DFT results

Within r²SCAN+rVV10, TlAgSe2 in Pna21 is found to have a net magnetic moment μ of 0.00 μB/atom.

Within DFT (r2SCAN), MnRhTe4 in P2/m, #10 (remark: the magnetic order is undecided) is found to have a net magnetic moment μ of 0.61 μB/atom.

Within r²SCAN+rVV10, Ba4SbTe2Br in I4/mmm is found to have a net magnetic moment μ of 0.00 μB/atom.

Within DFT (r2SCAN), TiSi2P2SeS in Pnma is found to have a net magnetic moment μ of 0.00 μB/atom.

ordered SrZr0.5Ti0.5S3 in P2_1/c, #14 was studied in r²SCAN+rVV10, where its net magnetic moment μ equals 0.00 μB/atom.

Within r²SCAN+D4, Ta16SiSe8 in P4mm, #99 is found to have a net magnetic moment μ of 0.00 μB/atom.

Within DFT (r2SCAN), ThAgAsO in P4/nmm, #129 is found to have a net magnetic moment μ of 0.00 μB/atom.

Within r²SCAN+rVV10, K2MgSiS4 in Fddd, #70 is found to have a net magnetic moment μ of 0.00 μB/atom.